At the r2SCAN level, YCuC (C2/m, #12) shows a formation enthalpy of -0.3 eV/atom.
At the r²SCAN+rVV10 level, C10H10O3 (P-1, #2) shows a formation enthalpy of -0.3 eV/atom.
At the r2SCAN level, BaMgZn (C2/m, #12) shows a formation enthalpy of -0.1 eV/atom.
According to r2SCAN, ordered NbGa1.5Al1.5 (P-4m2, #115) has a formation enthalpy of -0.4 eV/atom.
At the r2SCAN level, Hf2PdPt5 (Pbam, #55) shows a formation enthalpy of -1.1 eV/atom.
At the r²SCAN+rVV10 level, LuCoI (P-3m1, #164) shows a formation enthalpy of -0.8 eV/atom.
At the r²SCAN+U level, Rb3V2Cl2F5 (I4/mmm, #139) shows a formation enthalpy of -2.7 eV/atom.
According to r2SCAN, Mg4TiIn5 (P4/mmm, #123) has a formation enthalpy of -0.1 eV/atom.
At the r2SCAN level, FePt5Cu4 (P4/mmm, #123) shows a formation enthalpy of -0.2 eV/atom.
According to r2SCAN, Sr4ZnGa2 (I4/mmm, #139) has a formation enthalpy of -0.3 eV/atom.
At the r2SCAN level, Ti3Ta3B4 (Amm2, #38) shows a formation enthalpy of -0.7 eV/atom.
At the r²SCAN+rVV10 level, Y4Sb3Se (Cmmm, #65) shows a formation enthalpy of -1.6 eV/atom.
According to r2SCAN, Ca2Au2Sn (Immm, #71) has a formation enthalpy of -0.8 eV/atom.
According to r2SCAN, CaRhPN (P4/nmm, #129) has a formation enthalpy of -1.2 eV/atom.
At the r2SCAN level, Pr2Re3Si5 (P4/mnc, #128) shows a formation enthalpy of -0.6 eV/atom.
According to r²SCAN+U+rVV10, MnH2Br6 (C2/c, #15) has a formation enthalpy of -0.4 eV/atom.